Computed values

Q: What does revM11 give for Pb4S3Te (Cmmm)?
A: The theoretical bandgap energy is 4.54 eV.

Q: What does rev-vdW-DF2 give for Sb6SeS5 (P1) (at 1 gigapascals)?
A: The theoretical bandgap energy is 0.00 eV.

Task: estimate the hybrid DFT (HSE06) result for Ti2Ge2Te7 (C2/m).
Answer: theoretical bandgap energy 0.00 eV

Task: estimate the HISS result for Ti2NiZn5 (I4/mmm).
Answer: theoretical bandgap energy 0.00 eV

Task: estimate the DFT-PBEsol result for ordered HfSn0.5Ge0.5O4 (Imm2).
Answer: theoretical bandgap energy 1.97 eV

Task: estimate the r2SCAN+D3(BJ) result for Sn3SeS3Te2 (P3m1).
Answer: theoretical bandgap energy 0.00 eV

Q: What does DFT (LDA) give for MgInF5 (C2/c)?
A: The theoretical bandgap energy is 4.24 eV.

Q: What does hybrid DFT (HSE06) give for CuF2 (Pa-3)?
A: The theoretical bandgap energy is 0.00 eV.

Task: estimate the DFT (r2SCAN) result for LiBSe2 (I-42d).
Answer: theoretical bandgap energy 2.40 eV

Task: estimate the BEEF-vdW result for Ga3BN3P (Cm) (at 6 gigapascals).
Answer: theoretical bandgap energy 0.00 eV

Task: estimate the hybrid DFT (HSE06) result for ordered Fe2In0.5Ga0.5N (P-6m2).
Answer: theoretical bandgap energy 0.00 eV

Q: What does hybrid DFT (HSE06) give for B7As3Sb4 (R3) ((0001)-plane biaxial strain: -2.4%)?
A: The theoretical bandgap energy is 1.33 eV.

Task: estimate the DFT-PBEsol result for Co3Ti2Si (P-3m1).
Answer: theoretical bandgap energy 0.00 eV

Q: What does HSEsol give for Pb4SnSe2Te3 (R3m)?
A: The theoretical bandgap energy is 0.66 eV.

Task: estimate the DFT (r2SCAN) result for SrCa3Ag4 (P3m1).
Answer: theoretical bandgap energy 0.00 eV

Task: estimate the LAK result for TaMoC2 (P-6m2) (strained +6.75% in shear between [0001] and [11-20]).
Answer: theoretical bandgap energy 0.00 eV

Q: What does vdW-DF3-opt2 give for KScSeTe (R3m)?
A: The theoretical bandgap energy is 0.90 eV.

In experiments on unstrained ZnTiO3 (R-3), the band gap is 3.06 eV.
Q: What does MS1 give for LiNbO3-type zinc metatitanate (+2.4% uniaxial strain parallel to [0001])?
A: The theoretical bandgap energy is 3.37 eV.

Q: What does DD-r2SCANH give for NaClF6 (R-3)?
A: The theoretical bandgap energy is 6.19 eV.

Q: What does SCAN+rVV10 give for NpAl3 (Pm-3m) (+1.5% uniaxial strain parallel to [110]) (remark: not the ground state)?
A: The theoretical bandgap energy is 0.00 eV.

Q: What does DFT-PBEsol give for Ti3Pt4 (I4/mmm)?
A: The theoretical bandgap energy is 0.00 eV.

Task: estimate the rev-vdW-DF2 result for OsAs6O12 (R-3).
Answer: theoretical bandgap energy 0.00 eV

When Ga2O3 (β, monoclinic) is measured, the band gap is 4.8 eV (approximate).
Q: What does DD-RSH-CAM give for Ga2O3 (Pbca)?
A: The theoretical bandgap energy is 5.84 eV.

Q: What does HSE06+D3 give for ZrSn2S4Se2 (C2/m) (+3% biaxial strain in the (001) plane, other dimensions held)?
A: The theoretical bandgap energy is 1.11 eV.

Q: What does revM11 give for Hg3BeS2Se2 (Cmm2)?
A: The theoretical bandgap energy is 5.60 eV.

Task: estimate the r2SCANh result for Cd2Zn3Se3Te2 (R3m) (at 2 GPa).
Answer: theoretical bandgap energy 0.96 eV

Q: What does r2SCAN-L give for In2Te (P63/mmc) (using the In2Se cell parameters)?
A: The theoretical bandgap energy is 0.00 eV.

Task: estimate the HISS result for FeCo3Ag (Cmcm) (on the lattice of FePd3Ag).
Answer: theoretical bandgap energy 0.00 eV

Task: estimate the hybrid DFT (HSE06) result for LiMg2AlSe4 (I-4).
Answer: theoretical bandgap energy 3.66 eV

Q: What does hybrid DFT (HSE06) give for Cs2KGaF6 (Fm-3m) (+3% uniaxial strain along [001])?
A: The theoretical bandgap energy is 8.38 eV.

As measured, VC (NaCl type, Fm-3m) has a band gap of 0 eV (a metal, no gap).
Task: estimate the hybrid DFT (HSE06) result for vanadium(IV) carbide (Cmcm).
Answer: theoretical bandgap energy 0.00 eV

Task: estimate the DFT-PBEsol result for RuPtCoAl3 (P4mm) (+3% biaxial strain in the (001) plane, other dimensions held).
Answer: theoretical bandgap energy 0.00 eV